DFT results

A S interstitial defect in TiAl (No. 123) (under 1 bar each of H2S and H2, if no compound forms) was studied in RPBE on rescaled r2SCAN geometries (remark: not checked against measurements; run without spin, though r2SCAN would give the crystal moments), where its common logarithm of the equilibrium S-to-host atom ratio in solid solution at 100 °C equals -14.4, its common logarithm of the equilibrium S-to-host atom ratio in solid solution at 400 °C equals -9.4 and its common logarithm of the equilibrium S-to-host atom ratio in solid solution at 800 °C equals -7.0.

H_S in free-standing monolayer 1T-HfS2 was studied in HSE06 hybrid DFT, where its lowest-energy charge state for a mid-gap Fermi level equals 1 e, its upper end of the range of stable charges equals 1 e and its minimum stable charge state equals 0.00 e.

Within LAK, PdAl2 (No. 225) (r2SCAN structure) is found to have a ballistic-limit conductance per cross-sectional area, current crossing the (001) plane of 0.964 ×10¹⁵ S/m², a ballistic-limit conductance per cross-sectional area, current crossing the (110) plane of 0.925 ×10¹⁵ S/m² and a ballistic-limit conductance per cross-sectional area, current crossing the (111) plane of 0.975 ×10¹⁵ S/m².

Within HSE06 hybrid DFT, C on Si's site next to P on Si's site in α-quartz SiO2 (P3221) (charge 0, spin 1/2, about C1 symmetry, nucleus: O with 1 C at 1.35 Å and 1 Si at 1.61 Å, 1.35 Å from the atom with the most spin) (remark: this charge is never the stable one) is found to have a local p-channel spin population (PAW-sphere projection) of 0.055 electrons.

Within HISS, a-In2O3 with interstitial Cl (at a site where it rests at charge -1 as a chloride ion, with Cl bonded to In at 2.67 Å, In at 2.73 Å, In at 2.75 Å, In at 2.77 Å, In at 2.90 Å, Fermi level at the conduction band minimum, against ½Cl2) (remark: a learned potential made the glass; not checked against measurements; one site in one model) is found to have an E_form, charge state -1 of -0.71 eV.

The reaction SiH2Cl2(g) → SiHCl2* + H* (dissociative adsorption) at the two atoms of one dimer (bare Si and bare Si) on clean Si0.75Ge0.25(001)-2×1 (2.41 nm² cell) was studied in r2SCAN+rVV10 (remark: one random arrangement of the alloy), where its TS distance between the two Si atoms that become bonded equals 2.87 Å, its transition-state interatomic distance of the H–Si bond made in the reaction equals 1.67 Å, its d(Si–H) at the TS (bond cleaved) equals 1.61 Å and its lower bound on the imaginary frequency of the transition state equals 81 cm-1.

CH3/Rh(111) (1.01 nm² cell) was studied in RPBE//rev-vdW-DF2, where its ΔE_ads per adsorbate (mean, 9.9 nm^-2, negative = exothermic) equals -1.05 eV.

Al on B's site in h-BN (P63/mmc) was studied in r2SCAN+rVV10 with HSE06 band edges (remark: may be too deep; the host's gap may be too narrow; the carriers may be the host's own), where its transition level ε(0/-2) measured from the VBM equals 5.07 eV and its transition level ε(0/-2) measured down from the CBM equals 0.44 eV.

the gas-phase reaction SiH3CH2CHCH2 → CH3CHCH2 + SiH2 was studied in r2SCAN+rVV10//PBE0-D3(BJ) (remark: not checked against measurements), where its 298 K enthalpy of reaction equals 244.2 kJ mol⁻¹.

Within r2SCAN-D4//ωB97X-D3(BJ), the gas-phase dissociative electron attachment e⁻ + HfCl3I → HfCl2I + Cl⁻ (remark: not checked against measurements) is found to have a thermochemical onset at 0 K of 1.67 eV.

Mo on Al's site in zinc-blende AlAs (F-43m) (charge +1, 2 unpaired electrons, no free-carrier scattering, 1e20 defects/cm³) was studied in HSE06 (partly with r2SCAN force constants) + T-matrix and Boltzmann transport (remark: the same calculation in r2SCAN missed its lab check on dopants that give free carriers; leaves out scattering by the defect's spin or reorientation), where its lattice thermal conductivity κL at 300 K in the mass-only approximation for defect scattering equals 48.9 W/(m K).

Within r2SCAN meta-GGA, monoclinic (P21/c) HfO2 with Mg on 3.12% of the cation sites and compensating vacancies on 1.56% of the O sites (clamped to the polar phase's (001) plane at +3% biaxial strain, in its own lowest orientation, one quasi-random Hf31MgO63 cell) (remark: not checked against measurements) is found to have an average clamped static dielectric constant of 17.9, a clamped static ε⊥ with the long axis and the twofold axis in-plane of 19.5, a mean optical dielectric constant of 4.47, a minimum principal static dielectric constant (clamped, constant strain) of 15.4, an intermediate principal clamped static permittivity ε^S of 18.7 and a highest principal static k value at fixed strain of 19.7.

An In atom (neighbours O at 2.07, 2.10, 2.18, 2.24 and 2.26 Å; nearest metal Ga at 3.08 Å; 3.68 Å from the defect) at interstitial H (charge +1; as a hydroxyl; nearest metals Ga at 2.3 Å, Ga at 2.5 Å, In at 2.7 Å, In at 3.1 Å and In at 3.3 Å) in amorphous indium-gallium oxide (2:1 In:Ga) was studied in r2SCAN ΔSCF (remark: not checked against measurements; a learned potential made the glass; includes a lasting rearrangement of the glass; without the cell's charged background, about 0.2 eV higher per unit of positive charge), where its XPS chemical shift ΔEb of the In 3d level relative to its mean in the defect-free film equals 0.45 eV.

Within r2SCAN meta-GGA, an O atom (bonded to 2 In and 1 Ga; 3.21 Å from the defect) at an O vacancy (charge +2; the missing O was bonded to 2 In and 1 Ga; nearest metals In at 2.4 Å, In at 2.5 Å, Ga at 2.9 Å, Ga at 3.0 Å and Zn at 3.1 Å) in underdense amorphous InGaZnO4 of density 5.53 g/cm³ (remark: not checked against measurements; a learned potential made the glass; without the cell's charged background, about 0.2 eV higher per unit of positive charge; with the core hole its sign may differ) is found to have an initial-state O 1s core-level binding energy shift relative to the O average in the defect-free film of 0.03 eV and an initial-state chemical shift of the O 1s XPS binding energy from the same atom's defect-free value of 0.41 eV.

Within CCSD(T)//ωB97X-D3(BJ), the ionizing collision of an electron with a free TaHCl4 molecule producing TaCl4 + H⁺ + 2e (remark: not checked against measurements) is found to have a thermochemical onset at 0 K of 16.08 eV.

Within transition-state theory on optB88-vdW//r2SCAN+rVV10, the reaction [C6H5N]H* + AlEt3 → [C6H5N]AlEt2* + C2H6 (AlEt3 = triethylaluminium) at a full inhibitor layer of aniline (bound by aniline → C6H6N* + ½ H2; 2.6 per nm²) on Mo (110), bare (1.54 nm² cell, gas at 10 Pa) (remark: not checked against measurements; with estimated vibrations) is found to have a log10(r_net / s⁻¹) per site at 150 °C, competing reactions neglected of -2.3, a log10(r_net / s⁻¹) per site at 250 °C, competing reactions neglected of -2.4 and a log10(r_net / s⁻¹) per site at 350 °C, competing reactions neglected of -2.4.

Within LAK on r2SCAN geometries, an H atom (neighbours Ga at 1.61 Å (which has 3 O), Zn at 1.86 Å (3 O); nearest O at 2.63 and 2.66 Å) at an O vacancy holding one H (charge 0; as H on metal; the missing O was bonded to 2 Ga and 2 Zn; nearest metals Ga at 1.8 Å, Ga at 1.8 Å, Zn at 2.3 Å, Zn at 2.3 Å and Zn at 3.5 Å) in amorphous gallium-zinc oxide (1:1 Ga:Zn) (remark: a learned potential made the glass; this form is never the stable one in HSE06) is found to have an atomic s spin population ρs in the PAW sphere of 0.020 electrons.

The reaction Hacac → acac* + H* (by O-H scission, opening one of the surface's Si-Si bonds; Hacac = acetylacetone (enol)) on Si(100)-2×1:H, with a single H on every dimer atom (1.18 nm² cell, gas at 10 Pa) was studied in transition-state theory on optB88-vdW//r2SCAN+rVV10 (remark: r2SCAN+rVV10 missed its lab check on sticking probabilities; the product can fall back, so it assumes a further step that takes 1 s; the saddle may be that of another motion; with estimated vibrations), where its log10(r_net / s⁻¹) per site at 150 °C, competing reactions neglected equals -10.6, its log10(r_net / s⁻¹) per site at 250 °C, competing reactions neglected equals -8.7, its log10(r_net / s⁻¹) per site at 350 °C, competing reactions neglected equals -8.0 and its log10(r_net / s⁻¹) per site at 450 °C, competing reactions neglected equals -8.7.

Within harmonic transition-state theory on RPBE//rev-vdW-DF2, the reaction SiI2N(C(CH3)(NCH(CH3)2))(CH(CH3)2)* → SiIN(C(CH3)(NCH(CH3)2))(CH(CH3)2)* + I* on Si-terminated NiSi2(111) is found to have a log₁₀ of the forward rate constant kf (s⁻¹) at 200 °C of 7.9, a log₁₀ of the forward rate constant kf (s⁻¹) at 300 °C of 8.7, a log₁₀ of the forward rate constant kf (s⁻¹) at 400 °C of 9.3 and a log10(k_rev/s⁻¹) at 300 °C, per site at unit coverages of 2.8.

An O atom (bonded to 1 In and 3 Zn; 3.96 Å from the defect) at an O vacancy holding one H (charge +1; as H on metal; the missing O was bonded to 4 Zn; nearest metals Zn at 1.8 Å, Zn at 1.8 Å, Zn at 2.4 Å, Zn at 2.9 Å and Zn at 3.1 Å) in amorphous indium-zinc oxide (1:5 In:Zn) was studied in HSE06 on r2SCAN geometries (remark: such values missed their lab check; a learned potential made the glass), where its ¹⁷O C_Q equals 3.00 MHz.

An S atom (in CH3O3S; bonded to 3 O and C) of the adsorbed product of the step OH* + MeSO3H → O3SMe* + H2O on OH-terminated MgO(111) with a bridging OH density of 13.1 nm⁻² (coverage 1.09 per nm²) was studied in r2SCAN ΔSCF on r2SCAN+rVV10 geometries (remark: its lab check passed, but had no case like this; the product may have lower forms), where its binding energy Eb of the sulfur 2p3/2 level with respect to the vacuum level of the surface without adsorbates (calibrated to one measured line) equals 171.69 eV.

Within r2SCAN + Landauer transport, the Ir2Si-terminated MnP-type IrSi(101) / 2.4 O atoms per nm² / Ir2Si-terminated MnP-type IrSi(101) junction (listed from the bottom up, close-packed rows parallel, the two leads aligned) (remark: this method missed its lab check on sharp joins of pure metals; an idealized interface; may not be converged) is found to have a specific resistance (resistance × area) of 6.90 fΩ m², a mean electron reflectivity of 62.9 % and a G/A (Landauer) of 0.09119 ×10¹⁵ S/m².

SF4 adsorbed on hydroxylated monoclinic HfO2(-111), with 2.3 terminal OH and 2.3 bridging OH per nm² (coverage 0.76 per nm², intact) was studied in rev-vdW-DF2//r2SCAN+rVV10 (remark: not checked against measurements; partly dissociated, with a bond stretched by over 18%; at best metastable, as a reacted form is lower in r2SCAN+rVV10), where its adsorption energy, defined as E(adsorbate/surface) − E(surface) − E(free adsorbate) equals -1.06 eV.

The reaction N-H* + MoO2Cl2 → N-MoO2Cl* + HCl (first ligand exchange) on TiN(111), with a full layer of NH in the places of the next N (0.93 nm² cell) was studied in r2SCAN+rVV10 (remark: this method missed its lab check on barriers; a lower path may exist; other bonds change too; the path was followed in a higher electronic state), where its activation barrier relative to the adsorbed state equals 1.14 eV, its ΔETS with reactants at infinite separation as reference equals -0.01 eV, its barrier for the back reaction of the adsorbed products equals 1.24 eV and its overall activation energy, largest rise from any state to a later one, with desorption included equals 1.14 eV.